With PET-OMat-S (machine-learned potential), we obtain for GaHSiSr (P3m1) (+1.2% isotropic strain within the (0001) plane) a ΔE vs. the undeformed cell of 2.556 meV/atom and an average in-plane stress (σ_xx + σ_yy)/2 (tensile > 0) of 1.751 GPa.
Calculations on La2O2Te (I4/mmm) (+4.5% isotropic strain within the (001) plane) with PET-OMAD-S (machine-learned potential) yield a ΔE vs. the undeformed cell of 31.13 meV/atom and an average in-plane stress (σ_xx + σ_yy)/2 (tensile > 0) of 3.128 GPa.
Calculations on hexagonal La2O2S (P-3m1) (+4.5% biaxial strain in the (0001) plane) with PET-OMAD-S+D3(BJ) (machine-learned potential) yield a ΔE vs. the undeformed cell of 38.92 meV/atom and an average in-plane stress (σ_xx + σ_yy)/2 (tensile > 0) of 5.489 GPa.
Calculations on β-Mg2Si (-1.2% uniaxial strain parallel to [111]) with DFT (PBEsol) yield a ΔE vs. the undeformed cell of 1.075 meV/atom and an axial stress under uniaxial loading (tensile positive) of -1.346 GPa.
With MACE-MPA-0 (machine-learned potential), we obtain for zinc blende AlSb (-3% uniaxial strain parallel to [110]) a ΔE vs. the undeformed cell of 5.935 meV/atom and an axial stress under uniaxial loading (tensile positive) of -2.115 GPa.
Calculations on cooperite (PtS) (-3% isotropic strain within the (001) plane) with r2SCAN+rVV10 yield a ΔE vs. the undeformed cell of 18.38 meV/atom and an average in-plane stress (σ_xx + σ_yy)/2 (tensile > 0) of -5.313 GPa.
With DFT (PBEsol), we obtain for rock salt SeSr (Fm-3m) (+1.5% isotropic strain within the (001) plane) a ΔE vs. the undeformed cell of 4.431 meV/atom and an average in-plane stress (σ_xx + σ_yy)/2 (tensile > 0) of 1.593 GPa.
Calculations on TiSi3C4 (P-4m2) (+2% biaxial strain in the (001) plane) with DFT (PBE) yield a ΔE vs. the undeformed cell of 9.216 meV/atom and an average in-plane stress (σ_xx + σ_yy)/2 (tensile > 0) of 6.646 GPa.
With CHGNet 0.3.0 (machine-learned potential), we obtain for InTe (Fm-3m) (-3% biaxial strain in (111), no Poisson relaxation) a ΔE vs. the undeformed cell of 12.89 meV/atom and an average in-plane stress (σ_xx + σ_yy)/2 (tensile > 0) of -2.483 GPa.
With PET-OMat-S (machine-learned potential), we obtain for CGe2Si (P-4m2) (+3% biaxial strain in (001), no Poisson relaxation) a ΔE vs. the undeformed cell of 20.24 meV/atom and an average in-plane stress (σ_xx + σ_yy)/2 (tensile > 0) of 6.149 GPa.
Calculations on Al2NP (R3m) (-2.4% biaxial strain in (0001), no Poisson relaxation) with PBE+D3(BJ) yield a ΔE vs. the undeformed cell of 14.24 meV/atom and an average in-plane stress (σ_xx + σ_yy)/2 (tensile > 0) of -6.694 GPa.
With Stillinger-Weber (force field), we obtain for wurtzite SZn (P6_3mc) (+2% isotropic strain within the (0001) plane) a ΔE vs. the undeformed cell of 4.538 meV/atom and an average in-plane stress (σ_xx + σ_yy)/2 (tensile > 0) of 1.875 GPa.
Calculations on ZrPtGe (F-43m) (-2% biaxial strain in the (111) plane) with DFT (PBE) yield a ΔE vs. the undeformed cell of 13.89 meV/atom and an average in-plane stress (σ_xx + σ_yy)/2 (tensile > 0) of -5.560 GPa.
With DFT (PBEsol), we obtain for CaSb2Zn2 (P-3m1) (+2% biaxial strain in (0001), no Poisson relaxation) a ΔE vs. the undeformed cell of 7.552 meV/atom and an average in-plane stress (σ_xx + σ_yy)/2 (tensile > 0) of 2.359 GPa.
With DFT (PBE), we obtain for δ-AuSn (P63/mmc) (+1.6% biaxial strain in the (11-20) plane, other dimensions held) (remark: doubtful) a ΔE vs. the undeformed cell of 6.209 meV/atom.
With GFN1-xTB (tight binding), we obtain for wurtzite InN (P63mc) (-0.8% biaxial strain in the (0001) plane) a ΔE vs. the undeformed cell of 0.924 meV/atom and an average in-plane stress (σ_xx + σ_yy)/2 (tensile > 0) of -1.073 GPa.
Calculations on rutile GeO2 (P42/mnm) (-1.2% biaxial strain in the (001) plane) with CHGNet 0.3.0 (machine-learned potential) yield a ΔE vs. the undeformed cell of 2.988 meV/atom and an average in-plane stress (σ_xx + σ_yy)/2 (tensile > 0) of -4.153 GPa.
With DFT (PBE), we obtain for B1 MgO (-1% isotropic strain within the (111) plane) a ΔE vs. the undeformed cell of 2.293 meV/atom and an average in-plane stress (σ_xx + σ_yy)/2 (tensile > 0) of -3.878 GPa.
Calculations on rock salt CHf (Fm-3m) (-0.5% isotropic strain within the (110) plane) with PET-OMat-S (machine-learned potential) yield a ΔE vs. the undeformed cell of 0.996 meV/atom and an average in-plane stress (σ_xx + σ_yy)/2 (tensile > 0) of -2.541 GPa.
Calculations on α-GeTe (R3m) (+2% biaxial strain in the (0001) plane, other dimensions held) with DFT (PBEsol) yield a ΔE vs. the undeformed cell of 7.843 meV/atom and an average in-plane stress (σ_xx + σ_yy)/2 (tensile > 0) of 2.270 GPa.
With DFT (PBEsol), we obtain for rock-salt BaS (Fm-3m) (-1.5% biaxial strain in the (111) plane) a ΔE vs. the undeformed cell of 3.644 meV/atom and an average in-plane stress (σ_xx + σ_yy)/2 (tensile > 0) of -1.127 GPa.
Calculations on zinc blende BeTe (+2.25% isotropic strain within the (001) plane) with GFN1-xTB (tight binding) yield a ΔE vs. the undeformed cell of 9.898 meV/atom and an average in-plane stress (σ_xx + σ_yy)/2 (tensile > 0) of 3.224 GPa.
Calculations on B1 CaSe (-1% isotropic strain within the (001) plane) with DFT (PBEsol) yield a ΔE vs. the undeformed cell of 2.254 meV/atom and an average in-plane stress (σ_xx + σ_yy)/2 (tensile > 0) of -1.408 GPa.
Calculations on w-AlN (-2.25% strain along [11-20], no Poisson relaxation) with PET-OMAD-S (machine-learned potential) yield a ΔE vs. the undeformed cell of 6.381 meV/atom and an axial stress under uniaxial loading (tensile positive) of -8.807 GPa.
Calculations on cubic diamond (C) (-1% isotropic strain within the (001) plane) with AIREBO (force field) yield a ΔE vs. the undeformed cell of 4.358 meV/atom and an average in-plane stress (σ_xx + σ_yy)/2 (tensile > 0) of -12.64 GPa.
Calculations on TeZn (F-43m) (-0.8% isotropic strain within the (001) plane) with Stillinger-Weber (force field) yield a ΔE vs. the undeformed cell of 0.781 meV/atom and an average in-plane stress (σ_xx + σ_yy)/2 (tensile > 0) of -0.552 GPa.
Calculations on cubic AlP (-1% uniaxial strain parallel to [111]) with r2SCAN meta-GGA yield a ΔE vs. the undeformed cell of 1.053 meV/atom and an axial stress under uniaxial loading (tensile positive) of -1.635 GPa.
Calculations on 2H-Ag (-0.5% isotropic strain within the (0001) plane) with r2SCAN meta-GGA (remark: doubtful) yield a ΔE vs. the undeformed cell of 0.581 meV/atom.
Calculations on ZnO (F-43m) (+4.5% biaxial strain in the (111) plane, other dimensions held) with DFT (PBEsol) yield a ΔE vs. the undeformed cell of 44.44 meV/atom and an average in-plane stress (σ_xx + σ_yy)/2 (tensile > 0) of 12.47 GPa.
With vdW-DF-cx, we obtain for KLiTe (P4/nmm) (-1% uniaxial strain along [001]) a ΔE vs. the undeformed cell of 0.256 meV/atom and an axial stress under uniaxial loading (tensile positive) of -0.265 GPa.
Calculations on GaN2Sc (P3m1) (-3% isotropic strain within the (0001) plane) with RPBE yield a ΔE vs. the undeformed cell of 19.16 meV/atom and an average in-plane stress (σ_xx + σ_yy)/2 (tensile > 0) of -7.847 GPa.
With GFN1-xTB (tight binding), we obtain for GaInN2 (R-3m) (+1% uniaxial strain parallel to [0001]) a ΔE vs. the undeformed cell of 0.462 meV/atom and an axial stress under uniaxial loading (tensile positive) of 1.197 GPa.